Simulation summary

Rh$_{3}$Ru$_{3}$Ta$_{2}$ (space group Pmmm) was studied in r²SCAN, where its unscreened plasma frequency equals 5.77 eV, its Fermi velocity v$_{F}$ (rms) equals 4.50 ×10⁵ m/s, its ρλ equals 7.46 ×10⁻¹⁶ Ω m², its min. plasma freq. equals 4.89 eV, its max. plasma freq. equals 6.29 eV and its electrical resistivity times electron mean free path (ρ·λ) for transport along the best axis equals 6.42 ×10⁻¹⁶ Ω m².
Ir2S3 (space group R-3c) was studied in r2SCAN shifted to the HSE06 gap, where its RI at 589 nm (polarization ⊥ c) equals 4.49 and its refractive index along the c axis at 589 nm equals 4.64.
Cu$_{2}$Mg$_{7}$O$_{9}$ (space group P$\bar{1}$) was studied in r²SCAN, where its average Bader charge of Cu equals 1.13 e, its average Bader charge of Mg equals 1.75 e and its average Bader charge of O equals -1.61 e.
Within r²SCAN, Cs$_{2}$F$_{6}$Nb (space group C2/m) is found to have an effective mass of electrons of 36.00 m_e.
GaLa$_{4}$Te$_{3}$ (space group P2/c) was studied in r2SCAN+rVV10, where its elastic tensor component C$_{44}$ equals 46.4 GPa, its elastic tensor component C$_{55}$ equals 47.2 GPa, its elastic tensor component C$_{66}$ equals 31.9 GPa, its elastic tensor component C$_{15}$ equals -21.3 GPa, its elastic tensor component C$_{25}$ equals 19.8 GPa and its elastic tensor component C$_{35}$ equals -0.1 GPa.
HfLa$_{3}$Sb$_{5}$ (space group P6$_{3}$/mcm) was studied in r2SCAN+rVV10, where its ε$_{2}$ at 3 eV excluding the intraband (Drude) term equals 16 and its ε$_{2}$ at 5 eV excluding the intraband (Drude) term equals 9.4.
Within HSE, Li6Ho(BO3)3 (space group P21/c) (remark: 4f levels left out) is found to have a calculated E$_{g}$ of 6.59 eV.
AsS$_{2}$Sc$_{3}$ (space group Immm) was studied in r²SCAN, where its modulus of rigidity equals 62.3 GPa, its Young's modulus (Y) equals 155 GPa, its negative ratio of transverse to axial strain equals 0.24, its mass per unit volume equals 4.07 g cm⁻³, its bulk modulus (K) equals 99.6 GPa and its A^U equals 0.75.
Li$_{3}$PaS$_{6}$U$_{2}$ (space group C2/m) was studied in r²SCAN, where its electronic DOS at the Fermi energy equals 0.25 per eV per atom.
BaZnCoF6 (space group C2/c) was studied in r2SCAN+U, where its Bader volume averaged over Ba sites equals 26.1 Å3, its Bader volume averaged over Zn sites equals 8.6 Å3, its Bader volume averaged over Co sites equals 9.3 Å3 and its Bader volume averaged over F sites equals 15.7 Å3.
Ca$_{2}$IrZn$_{7}$ (space group P$\bar{4}$m2) was studied in r²SCAN (remark: metallic, and in good metals electrons carry most of the heat), where its Pugh ratio (K/G) equals 3.05, its longitudinal speed of sound equals 3.99 km/s, its transverse wave speed c$_{T}$ equals 1.91 km/s, its average sound velocity equals 2.14 km/s, its Debye temp. equals 244 K and its minimum lattice thermal conductivity equals 0.63 W m-1 K-1.
V2OF5 (space group P1) was studied in r2SCAN+U, where its [1$\bar{1}$0]-direction electron mass equals 18 m_e.